CoMnAlO4 in P4122; r²SCAN+U; site moments (Co) -2.50 μB; site moments (Mn) 3.36 μB
GdAcV2O8 in I-4m2, tetragonal; r2SCAN; site moments (Gd) 6.91 μB
In2PuO6 in P4_2/mnm, tetragonal; r2SCAN; site moments (Pu) 2.14 μB
Np2Tc3Ge4 in P2_1/c, monoclinic; r2SCAN; site moments (Np) 3.51 μB
Na5UO6 in C2/m, monoclinic; r2SCAN; site moments (U) 0.06 μB
Ba2InPuO6 in P-1, triclinic; r2SCAN; site moments (Pu) 2.74 μB
NaPaBr4 in C2/m, monoclinic; r²SCAN+rVV10; site moments (Pa) 1.47 μB
RbMgTiF6 in Imma, orthorhombic; r²SCAN+U; site moments (Ti) 0.72 μB
V2Ru3Rh3 in Pmmm, orthorhombic; r2SCAN; site moments (V) -0.07 μB
HgPuO4 in P2_1/c, monoclinic; r²SCAN+U; site moments (Pu) 1.88 μB
K3NaCr2Br9 in P-3m1, trigonal; r²SCAN+U+rVV10; site moments (Cr) 3.25 μB
NbV2Ir3 in P4/mmm, tetragonal; r2SCAN; site moments (V) 0.79 μB
Eu2P3O10 in Cm, monoclinic; r2SCAN; site moments (Eu) 6.37 μB
RbNa2VCl6 in R3, rhombohedral; r²SCAN+U+rVV10; site moments (V) 1.77 μB
Sr4Cu6F19 in I23; r²SCAN+U; site moments (Cu) 0.68 μB
V2Fe2Au in P4/mbm, tetragonal; r2SCAN; site moments (V) -1.52 μB; site moments (Fe) 2.30 μB
Ba8ZnGa2 in C2/m, monoclinic; r2SCAN; site moments (Zn) -0.22 μB; site moments (Ga) -0.11 μB
Cs5PdAs2 in P6_3/mmc, hexagonal; r²SCAN+rVV10; site moments (Pd) 0.27 μB; site moments (As) 0.12 μB
brannerite PuTi2O6; r2SCAN; site moments (Pu) 3.58 μB
FeNi6Al3 in P2_1/m, monoclinic; r2SCAN; site moments (Fe) 3.09 μB
Sr2Ca3As3 in P63/mcm; r²SCAN+rVV10; site moments (Ca) 0.06 μB
Ni2IrSn in P4/mmm, tetragonal; r2SCAN; site moments (Ni) 0.47 μB; site moments (Ir) 0.10 μB
Cs2Fe(SO4)2·6H2O in P21/c; r²SCAN+U; site moments (Fe) 3.50 μB
NaCeCdCl6 in P-31c, trigonal; r²SCAN+U; site moments (Ce) 0.99 μB